Computed values

α-cristobalite SiO₂(101) surface with 4.9 Si-H groups per nm², HfCl4 adsorbed, 1.63 nm² cell; transition-state theory on ωB97M-V//r2SCAN+rVV10 (remark: not checked against measurements); log10 of the rate constant of molecular desorption in s⁻¹ (150 °C): 12.2; log10 of the rate constant of molecular desorption in s⁻¹ (250 °C): 13.0
clean copper (111) surface, tetraisopropoxohafnium adsorbed on a full inhibitor layer of aniline (bound by aniline → C6H6N* + ½ H2; 5.4 per nm²), 1.48 nm² cell; transition-state theory on r2SCAN+rVV10 (remark: not checked against measurements; with estimated vibrations); log10 of the rate constant of molecular desorption in s⁻¹ (150 °C): 11.6
amorphous WO₃ slab with a surface OH density of 4.1 per nm², modeling the native oxide on tungsten, HfCl4 adsorbed on a full inhibitor layer of (dimethylamino)trimethylsilane (bound by SiMe3(NMe2) + H* → SiC3H9* + C2H7N; 2.7 per nm²), 1.46 nm² cell; transition-state theory on r2SCAN+rVV10 (remark: not checked against measurements; one patch of a glass that a learned potential made; with estimated vibrations); log10 of the rate constant of molecular desorption in s⁻¹ (150 °C): 12.9
amorphous InGaZnO₄ with 6.9×10¹⁴ OH/cm², HfCl4 adsorbed on a full inhibitor layer of (dimethylamino)trimethylsilane (bound by SiMe3(NMe2) + H* → SiC3H9* + C2H7N; 3.4 per nm²), 1.16 nm² cell; transition-state theory on HSE06-D3(BJ)//r2SCAN+rVV10 (remark: not checked against measurements; one patch of a glass that a learned potential made; the slab has a lower form; with estimated vibrations); log10 of the rate constant of molecular desorption in s⁻¹ (150 °C): 12.1; log10 of the rate constant of molecular desorption in s⁻¹ (250 °C): 12.9
clean (100) surface of TiN, tetrakis(dimethylamido)hafnium adsorbed on a full inhibitor layer of ethanol (bound by EtOH → C2H5O* + ½ H2; 6.7 per nm²), 1.78 nm² cell; transition-state theory on optB88-vdW//r2SCAN+rVV10 (remark: not checked against measurements; with estimated vibrations); log10 of the rate constant of molecular desorption in s⁻¹ (150 °C): 11.4; log10 of the rate constant of molecular desorption in s⁻¹ (250 °C): 12.9
bare CoSi2(111), ending in a Si-Co-Si trilayer, H2 adsorbed, 1.10 nm² cell; transition-state theory on rev-vdW-DF2//r2SCAN+rVV10 (remark: not checked against measurements); log10 of the rate constant of molecular desorption in s⁻¹ (150 °C): 11.3; log10 of the rate constant of molecular desorption in s⁻¹ (250 °C): 11.2; log10 of the rate constant of molecular desorption in s⁻¹ (350 °C): 11.2; log10 of the rate constant of molecular desorption in s⁻¹ (450 °C): 11.1
hydroxylated monoclinic ZrO2(-111), with 4.5 bridging OH per nm², bis(ethylcyclopentadienyl)ruthenium adsorbed on a full inhibitor layer of bis(dimethylamino)dimethylsilane (bound by SiMe2(NMe2)2 + H* → SiC4H12N* + C2H7N; 2.3 per nm²), 1.33 nm² cell; transition-state theory on ωB97M-V//r2SCAN+rVV10 (remark: not checked against measurements; the reference layer relaxed to a lower form; with estimated vibrations); log10 of the rate constant of molecular desorption in s⁻¹ (150 °C): 11.6; log10 of the rate constant of molecular desorption in s⁻¹ (250 °C): 12.9
Si(100)-(2×1), with one Cl on each dimer atom, methylsilane adsorbed, 1.18 nm² cell; transition-state theory on optB88-vdW//r2SCAN+rVV10 (remark: not checked against measurements); log10 of the rate constant of molecular desorption in s⁻¹ (150 °C): 12.6; log10 of the rate constant of molecular desorption in s⁻¹ (250 °C): 13.0
amorphous MoO₃ with 4.1 OH/nm² (model of the native oxide on Mo), MoO2Cl2 adsorbed on a full inhibitor layer of butylphosphonic acid (bound by BuPO3H2 + OH* → PC4H10O3* + H2O; 3.4 per nm²), 1.46 nm² cell; transition-state theory on optB88-vdW//r2SCAN+rVV10 (remark: not checked against measurements; one patch of a glass that a learned potential made; with estimated vibrations); log10 of the rate constant of molecular desorption in s⁻¹ (250 °C): 11.3; log10 of the rate constant of molecular desorption in s⁻¹ (400 °C): 12.8
amorphous Al₂O₃ with 7.2×10¹⁴ OH/cm², Mo(CO)6 adsorbed on a full inhibitor layer of 1-octanethiol (bound by OctSH + OH* → C8H17S* + H2O; 4.5 per nm²), 1.11 nm² cell; transition-state theory on r2SCAN+rVV10 (remark: not checked against measurements; one patch of a glass that a learned potential made; the slab has a lower form; with estimated vibrations); log10 of the rate constant of molecular desorption in s⁻¹ (150 °C): 12.4
amorphous TiO2 with 4.1 OH per nm², MoCl5 adsorbed on a full inhibitor layer of (dimethylamino)trimethylsilane (bound by SiMe3(NMe2) + H* → SiC3H9* + C2H7N; 3.4 per nm²), 1.46 nm² cell; transition-state theory on HSE06-D3(BJ)//r2SCAN+rVV10 (remark: not checked against measurements; one patch of a glass that a learned potential made; with estimated vibrations); log10 of the rate constant of molecular desorption in s⁻¹ (250 °C): 11.6; log10 of the rate constant of molecular desorption in s⁻¹ (400 °C): 12.7
clean cobalt (0001) surface, tricarbonyl(trimethylenemethane)ruthenium adsorbed on a full inhibitor layer of ethanol (bound by EtOH → C2H5O* + ½ H2; 5.4 per nm²), less one molecule per cell,, 1.47 nm² cell; transition-state theory on optB88-vdW//r2SCAN+rVV10 (remark: not checked against measurements; the reference layer relaxed to a lower form; with estimated vibrations); log10 of the rate constant of molecular desorption in s⁻¹ (150 °C): 11.2; log10 of the rate constant of molecular desorption in s⁻¹ (250 °C): 12.4